According to HSE06 ΔSCF on r²SCAN geometries, an In atom (neighbours O at 2.10, 2.15, 2.23, 2.32 and 2.50 Å; H at 1.77 Å; nearest metal Zn at 2.78 Å; 1.77 Å from the defect) at an O vacancy holding one H (charge -1; as H on metal; the missing O was bonded to 2 In and 1 Ga; nearest metals Ga at 1.7 Å, In at 1.8 Å, In at 2.2 Å, Ga at 3.3 Å and Zn at 3.5 Å) in amorphous InGaZnO4 generated with a cooling rate of 3 K/ps (remark: not checked against measurements; a learned potential made the glass; it may ionize in a larger cell; metals trap two of the electrons, and in HSE06 such forms are almost never as stable as charge +1; without the cell's charged background, about 0.2 eV higher per unit of positive charge) has a core-level In 3d binding-energy shift (relative to its element's mean in the defect-free film) of -0.33 eV.